Calculated properties

- Si(OH)3-Si(SiH3)(GeH3)2/HF2⁻ etch reaction (SiGe cluster model, Si-Si bond breaking, aqueous), 1 M etchant, 3 more waters treated explicitly, associative channel: LC-ωPBE-D3(BJ)/SMD//B3LYP-D4 (remark: this method missed its lab check; the change with temperature is unreliable) log10 of the Eyring rate per bond in s⁻¹ (80 °C, 1 mol/L of etchant) 2.4
- combined attack of HF and H3O⁺ on an In(OH)2(H2O)-NHIn(OH)2(H2O) cluster representing InN with In–N bond rupture in aqueous medium, 3 more waters included explicitly, 1 mol dm⁻³ etchant with its components already associated, metal first takes up the new ligand: LC-ωPBE-D3(BJ)/SMD//B3LYP-D4 (remark: this method missed its lab check; the metal has fewer neighbors than in many solids, so may react far more easily than its film; the metal may hold too few waters; ωB97M-V's barriers on metals are below measured ones; forms with a further bridge, which can be much lower, were left out) log10 of the Eyring rate per bond in s⁻¹ (25 °C, 1 mol/L of preassociated etchant) -0.4
- combined attack of HF and H3O⁺ on a MoO2(OH)-OMoO2OH cluster representing MoO3 with Mo–O bond rupture in aqueous medium, 3 more waters included explicitly, 1 mol dm⁻³ etchant with its components already associated, metal first takes up the new ligand: PBE0-D3(BJ)/SMD//B3LYP-D4 (remark: this method missed its lab check; the change with temperature is unreliable; rough, as its top isn't a saddle; the metal has fewer neighbors than in many solids, so may react far more easily than its film; the metal may hold too few waters; ωB97M-V's barriers on metals are below measured ones; forms with a further bridge, which can be much lower, were left out) log10 of the Eyring rate per bond in s⁻¹ (80 °C, 1 mol/L of preassociated etchant) 4.9
- breaking of the Ge-O bond in a cluster model of SiGe oxide, GeF3-OSiH3, on reaction with HCl in the aqueous phase, 3 extra explicit H2O, [preassociated etchant] = 1 M, associative mechanism: ωB97M-V/C-PCM//B3LYP-D4 (remark: this method missed its lab check; the change with temperature is unreliable) log10 of the Eyring rate per bond in s⁻¹ (80 °C, 1 mol/L of preassociated etchant) 6.4
- aqueous cleavage of the Si-As bond of SiH2(OH)-AsH2 (a cluster model of arsenic-doped silicon) by water (helped by H3PO4), microsolvated by 3 additional H2O, c(etchant) = 1 mol/L, direct path without an adduct: r²SCAN-D4/SMD//B3LYP-D4 (remark: this method missed its lab check; the change with temperature is unreliable) log10 of the Eyring rate per bond in s⁻¹ (80 °C, 1 mol/L of etchant) 1.6, log10 of the Eyring rate per bond in s⁻¹ (160 °C, 1 mol/L of etchant) 2.0
- the aqueous cleavage of the Si-Si bond of SiHF2-SiH3 (a cluster model of silicon) by NH2O⁻, 3 further explicit waters, etchant at 1 mol/L, associative path: DLPNO-CCSD(T)/CBS//B3LYP-D4 plus ωB97M-V/SMD solvation (remark: this method missed its lab check; the change with temperature is unreliable) log10 of the Eyring rate per bond in s⁻¹ (80 °C, 1 mol/L of etchant) 3.8
- the aqueous cleavage of the Si-O bond of Si(OH)2F-OH by H3PO4 with H3O⁺, 3 further explicit waters, etchant at 1 mol/L, its parts already together, associative path: PBE0-D3(BJ)/SMD//B3LYP-D4 (remark: this method missed its lab check; the change with temperature is unreliable) log10 of the Eyring rate per bond in s⁻¹ (80 °C, 1 mol/L of preassociated etchant) 3.9, log10 of the Eyring rate per bond in s⁻¹ (160 °C, 1 mol/L of preassociated etchant) 3.6
- Si(C2H5)(CH3)2-OSiH3 cluster (model of a silylated oxide or low-k film) undergoing Si-O bond scission by water with H3PO4 assistance in aqueous solution, microsolvated by 3 additional H2O, c(etchant) = 1 mol/L, direct path without an adduct: ωB97M-V/C-PCM//B3LYP-D4 (remark: this method missed its lab check; the change with temperature is unreliable) log10 of the Eyring rate per bond in s⁻¹ (80 °C, 1 mol/L of etchant) -5.2, log10 of the Eyring rate per bond in s⁻¹ (160 °C, 1 mol/L of etchant) -3.7
- Zn–O scission by OH⁻(aq) in a cluster model of In, Ga, Zn or Sn oxide such as IGZO or ITO (Zn(OH)(H2O)2–OSn(OH)3), 3 additional explicit water molecules, 1 M etchant, hydrolysis: PBE0-D3(BJ)/SMD//B3LYP-D4 (remark: this method missed its lab check; the change with temperature is unreliable; the metal has fewer neighbors than in many solids, so may react far more easily than its film; the metal may hold too few waters; ωB97M-V's barriers on metals are below measured ones; forms with a further bridge, which can be much lower, were left out) log10 of the Eyring rate per bond in s⁻¹ (80 °C, 1 mol/L of etchant) 6.3
- aqueous cleavage of the Ge-Ge bond of GeH2-Ge on an edge of a ten-atom cage cut from germanium and capped with H, as on a (100) face (a cluster model of germanium) by water, direct mechanism in pure water, no adduct, 3 extra explicit H2O: PBE0-D3(BJ)/SMD//B3LYP-D4 (remark: this method missed its lab check; the change with temperature is unreliable; rough, as its top isn't a saddle; ωB97M-V's barriers for Ge and SiGe are far above those from measured etch rates) log10 of the Eyring rate per bond in s⁻¹ (80 °C, in pure water) -12.8, log10 of the Eyring rate per bond in s⁻¹ (160 °C, in pure water) -9.5
- Ge-Ge bond of the germanium cluster model Ge(GeH3)3-GeH3 undergoing oxidation by H2O2 plus HCl in aqueous solution, 3 extra explicit H2O, preassociated etchant at 1 mol/L, concerted oxidation: LC-ωPBE-D3(BJ)/SMD//B3LYP-D4 (remark: this method missed its lab check; the change with temperature is unreliable; ωB97M-V's barriers for Ge and SiGe are far above those from measured etch rates) log10 of the Eyring rate per bond in s⁻¹ (80 °C, 1 mol/L of preassociated etchant) -14.1
- HF2⁻-mediated Si–P bond cleavage in SiF3–PH2 in water, a cluster model of phosphorus-doped silicon, 1 M etchant, 3 more waters treated explicitly, associative channel: r²SCAN-D4/SMD//B3LYP-D4 (remark: this method missed its lab check; the change with temperature is unreliable; rough, as its top isn't a saddle) log10 of the Eyring rate per bond in s⁻¹ (80 °C, 1 mol/L of etchant) 7.0
- acetic acid-assisted hydrolysis of the Si-N bond of Si(NHSiH3)2(OH)-NHSiH3 (a cluster model of silicon nitride) in aqueous solution, 1 M etchant, 3 more waters treated explicitly, associative channel: LC-ωPBE-D3(BJ)/SMD//B3LYP-D4 (remark: this method missed its lab check; the change with temperature is unreliable; ωB97M-V's Si-N barriers are far below those from measured etch rates) log10 of the Eyring rate per bond in s⁻¹ (80 °C, 1 mol/L of etchant) 2.2
- the aqueous cleavage of the Si-O bond of Si(OSiH3)(OH)2-OSiH3 (a cluster model of SiO2) by OH⁻, 1 further explicit water, etchant at 1 mol/L, associative path: DLPNO-CCSD(T)/CBS//B3LYP-D4 plus ωB97M-V/SMD solvation (remark: this method missed its lab check; the change with temperature is unreliable; with so few waters the barrier may be far off) log10 of the Eyring rate per bond in s⁻¹ (80 °C, 1 mol/L of etchant) 4.3
- the aqueous cleavage of the Si-N bond of Si(NH2)(OH)2-NHSiH3 (a cluster model of silicon nitride) by two HF, 3 further explicit waters, etchant at 1 mol/L, its parts already together, associative path: PBE0-D3(BJ)/SMD//B3LYP-D4 (remark: this method missed its lab check; the change with temperature is unreliable; probably overstates the barrier, as another protonated group would leave first; ωB97M-V's Si-N barriers are far below those from measured etch rates) log10 of the Eyring rate per bond in s⁻¹ (80 °C, 1 mol/L of preassociated etchant) 8.6
- the aqueous cleavage of the Si-H bond of SiH(SiH3)F-H (a cluster model of silicon) by water, 3 further explicit waters, in pure water, associative path: ωB97M-V/C-PCM//B3LYP-D4 (remark: this method missed its lab check; the change with temperature is unreliable) log10 of the Eyring rate per bond in s⁻¹ (80 °C, in pure water) 0.0, log10 of the Eyring rate per bond in s⁻¹ (160 °C, in pure water) 1.1
- H2O attack on the Si–Si bond of the silicon model cluster SiF3–SiF3 in aqueous solution, microsolvated by 3 additional waters, in pure water, associative channel: ωB97M-V/C-PCM//B3LYP-D4 (remark: this method missed its lab check; the change with temperature is unreliable) log10 of the Eyring rate per bond in s⁻¹ (80 °C, in pure water) 4.2, log10 of the Eyring rate per bond in s⁻¹ (160 °C, in pure water) 5.6
- the aqueous oxidation of the Si-Ge bond of Si(OH)2F-GeH3 (a cluster model of SiGe) by HO2⁻, 3 further explicit waters, etchant at 1 mol/L, multistep oxidation: ωB97M-V/C-PCM//B3LYP-D4 (remark: this method missed its lab check; the change with temperature is unreliable; the vibrations don't confirm a saddle; ωB97M-V's barriers for Ge and SiGe are far above those from measured etch rates) log10 of the Eyring rate per bond in s⁻¹ (80 °C, 1 mol/L of etchant) 7.7
- Ge(GeH3)(OH)2-GeH3 + HF reaction in water (Ge-Ge cleavage, Ge cluster model), 1 M etchant, 4 more waters treated explicitly, associative channel: ωB97M-V/C-PCM//B3LYP-D4 (remark: this method missed its lab check; the change with temperature is unreliable; ωB97M-V's barriers for Ge and SiGe are far above those from measured etch rates) log10 of the Eyring rate per bond in s⁻¹ (80 °C, 1 mol/L of etchant) -9.4
- breaking of the Si-O bond in a cluster model of SiO2, Si(OH)2F-OSi(OH)3, on reaction with HF2⁻ in the aqueous phase, 1 extra explicit H2O, etchant concentration 1 mol/L, stepwise via adduct: DLPNO-CCSD(T)/CBS//B3LYP-D4 plus ωB97M-V/SMD solvation (remark: this method missed its lab check; the change with temperature is unreliable; with so few waters the barrier may be far off) log10 of the Eyring rate per bond in s⁻¹ (80 °C, 1 mol/L of etchant) 6.5
- the aqueous cleavage of the Ge-Si bond of Ge(SiH3)3-SiH3 (a cluster model of SiGe) by HF2⁻ with NH4⁺, 3 further explicit waters, etchant at 1 mol/L, its parts already together, direct path with no adduct: r²SCAN-D4/SMD//B3LYP-D4 (remark: this method missed its lab check; the change with temperature is unreliable; ωB97M-V's barriers for Ge and SiGe are far above those from measured etch rates) log10 of the Eyring rate per bond in s⁻¹ (80 °C, 1 mol/L of preassociated etchant) -15.5
- H2SO4-assisted hydrolysis of the Si–O bond in the SiO2 cluster model Si(OSiH3)3-OH in aqueous solution, 3 extra explicit H2O, [preassociated etchant] = 1 M, associative mechanism: ωB97M-V/C-PCM//B3LYP-D4 (remark: this method missed its lab check; the change with temperature is unreliable) log10 of the Eyring rate per bond in s⁻¹ (80 °C, 1 mol/L of preassociated etchant) 1.0, log10 of the Eyring rate per bond in s⁻¹ (160 °C, 1 mol/L of preassociated etchant) 1.5
- aqueous cleavage of the Si-O bond of Si-OH at a bridgehead of the cage Si(OSiH2O)3SiH (a cluster model of SiO2) by acid hydrolysis with H3O⁺, 1 M etchant, 3 more waters treated explicitly, associative channel: LC-ωPBE-D3(BJ)/SMD//B3LYP-D4 (remark: this method missed its lab check; the change with temperature is unreliable; probably too high, as the hydronium must stay beside the bond) log10 of the Eyring rate per bond in s⁻¹ (80 °C, 1 mol/L of etchant) -1.3, log10 of the Eyring rate per bond in s⁻¹ (160 °C, 1 mol/L of etchant) -0.6
- Si-Si cleavage reaction between F⁻(aq) and the Si(OH)3-SiF3 cluster model of silicon, 1 M etchant, 3 more waters treated explicitly, associative channel: LC-ωPBE-D3(BJ)/SMD//B3LYP-D4 (remark: this method missed its lab check; the change with temperature is unreliable) log10 of the Eyring rate per bond in s⁻¹ (80 °C, 1 mol/L of etchant) 6.2